PBE+U predicts that GdPr2Ga12 [Immm] has a lattice constant a of 4.168 Å, a lattice constant b of 10.68 Å and a lattice constant c of 13.89 Å.

DFT (PBE) predicts that NbMnFe4 [P-6m2] (+1% biaxial strain in the (0001) plane) has a lattice constant a of 4.803 Å, a lattice constant c of 7.747 Å, a density of 7.967 g/cm³, a mean distance to the nearest neighbour of 2.500 Å, a shortest distance from Mn to its first shell of neighbours of 2.786 Å and a longest distance from Mn to its first shell of neighbours of 2.925 Å.

DFT (PBEsol) predicts that L12 Ni3Fe [Pm-3m] has a lattice constant a of 3.487 Å, a density of 9.080 g/cm³ and a mean distance to the nearest neighbour of 2.466 Å. Experiment gives Ni3Fe (Pm-3m) a = 3.552 Å (Cu3Au (L1_2) type, ordered state).

DFT (r2SCAN) gives Si2GeSn [P3m1] (+1% uniaxial strain along [0001]) a lattice constant a of 4.067 Å, a lattice constant c of 13.59 Å, a density of 4.222 g/cm³, a mean distance to the nearest neighbour of 2.478 Å, a shortest distance from Ge to its first shell of neighbours of 2.459 Å and a longest distance from Ge to its first shell of neighbours of 2.567 Å.